Computed values

The (V_Si + In_Si) complex in diamond cubic silicon [Fd-3m] (total magnetic moment 2 μB for q = -1 and 1 μB for q = -2) was studied in r2SCAN + one-dimensional multiphonon theory with HSE06 coupling (remark: it has rearranged away from the named sites; the spin is unsure; one charge would lose its carrier to a band; such values missed their lab check badly, and real capture can be far faster), where its direct multiphonon electron capture cross-section at 300 K, charge state -1 equals 4.8e-20 cm².
Within RPBE ΔSCF on r2SCAN+rVV10 geometries, a Cl atom (bonded to Al) of gaseous chlorodimethylaluminium (AlMe2Cl) (isolated molecule) (remark: its lab check passed, but lacked some of these elements) is found to have a Cl 2p3/2 binding energy (referenced to the vacuum level, calibrated to one measured line) of 205.29 eV and a Cl 2p3/2 core-level shift with respect to H-bound Cl in gaseous HCl of -2.10 eV.
Within r2SCAN, a Ga atom (neighbours O at 1.89, 1.90, 1.90 and 2.00 Å; H at 1.69 Å; nearest metal Ga at 2.87 Å; 1.69 Å from the defect) at an O vacancy holding one H (charge -1; as H on metal; the missing O was bonded to 1 In and 2 Ga; nearest metals Ga at 2.0 Å, In at 2.1 Å, Ga at 2.2 Å, Ga at 2.6 Å and Ga at 3.4 Å) in In-Ga-Zn oxide (amorphous, 2:3:1 metal atomic ratio) (remark: not checked against measurements; a learned potential made the glass; it may ionize in a larger cell; metals trap two of the electrons, and in HSE06 such forms are almost never as stable as charge +1; without the cell's charged background, about 0.2 eV higher per unit of positive charge; with the core hole its sign may differ) is found to have an initial-state Ga 1s binding energy relative to the average for gallium in the defect-free film of 0.01 eV and an initial-state Ga 1s core-level binding energy shift relative to the same atom in the defect-free structure of 0.48 eV.
the reaction O2* → 2 O* on Ru(0001) precovered with 1.3 dmbd per nm² (1.59 nm² cell, dmbd: 2,3-dimethylbutadiene) was studied in r2SCAN+rVV10//rev-vdW-DF2 (remark: the same calculation in rev-vdW-DF2 missed its lab check on clean surfaces' barriers), where its transition-state energy relative to the separately adsorbed products equals 4.32 eV.
the HCl-mediated splitting of the Hf–O bond in the Hf(OH)₃-OSi(OH)₃ cluster model of hafnium silicate in aqueous media (1 M pre-complexed etchant, +3 explicit H2O, new metal-ligand bond forms first) was studied in LC-ωPBE-D3(BJ)/SMD//B3LYP-D4 (remark: this method missed its lab check; rough, as its top isn't a saddle; the metal has fewer neighbors than in many solids, so may react far more easily than its film; the metal may hold too few waters; ωB97M-V's barriers on metals are below measured ones; forms with a further bridge, which can be much lower, were left out), where its Gibbs free energy barrier at 25 °C (largest rise from the reactants or any preceding minimum) equals 71.3 kJ/mol and its base-10 logarithm of the per-bond Eyring rate in s⁻¹ at 25 °C and a pre-associated etchant concentration of 1 mol L⁻¹ equals 0.3.
Within RPBE-D3//r2SCAN+rVV10, NMe3 adsorbed on hydroxylated monoclinic HfO2(-111), with 2.3 terminal OH and 2.3 bridging OH per nm² (adsorbed as the whole molecule, 0.76 per square nanometre) (remark: not checked against measurements) is found to have an E_slab+ads − E_slab − E_ads,free of -1.23 eV.
Within r2SCAN-D4//PBE0-D3(BJ), the gas-phase reaction TiCp2Cl2 + H2 → TiCpHCl2 + CpH (remark: not checked against measurements) is found to have a heat of reaction at 298 K (ΔH, negative if exothermic) of 116.5 kJ/mol.
Within PBEsol ΔSCF on r2SCAN+rVV10 geometries, an Al atom (in C12H31AlN3; bonded to 3 N, and to O of the surface) of reacted Al(NEt2)3 (turned into C12H31AlN3 (with H from the slab, on O)) on α-cristobalite SiO₂(101) slab with single (Q3) silanols at a coverage of 4.9 nm⁻² (adsorption density 0.61 nm⁻²) (remark: not checked against measurements; other products may be lower) is found to have a core-level Al 2p3/2 binding-energy shift (relative to Al bonded to 3 N in gaseous Al(NEt2)3) of 0.57 eV.